{"formula": "amorphous In-Ga oxide (In:Ga = 1:5)", "case": "Ga atom (with a share of the trapped electrons; neighbours O at 1.84, 1.87 and 1.93 Å; nearest metal Ga at 2.43 Å; 4.58 Å from the defect) at an O vacancy holding one H (charge -1; as H on metal; the missing O was bonded to 3 Ga; nearest metals Ga at 1.9 Å, Ga at 2.0 Å, Ga at 2.6 Å, Ga at 3.2 Å and Ga at 3.4 Å)", "xc": "LAK ΔSCF on r2SCAN geometries", "remark": "not checked against measurements; a learned potential made the glass; metals trap two of the electrons, and in HSE06 such forms are almost never as stable as charge +1; without the cell's charged background, about 0.2 eV higher per unit of positive charge", "Ga 2p core-level binding energy shift relative to the Ga average in the defect-free film [eV]": -0.34}